Computed values

DFT-HSE06 gives La₂Y₃ScO₉ (P3m1) a cell parameter a of 3.707 Å, a unit-cell edge length c of 17.64 Å, a density of 5.802 g/cm3 and a mean nearest-neighbour distance of 2.274 Å.

DFT-r2SCAN gives Ge2Si11C (Imm2) (+2.4% biaxial strain in the (100) plane) a cell parameter a of 3.845 Å, a unit-cell parameter b of 3.717 Å, a unit-cell edge length c of 38.24 Å, a density of 2.833 g/cm3, a mean nearest-neighbour distance of 2.306 Å and a d_min(C–first shell) of 2.114 Å.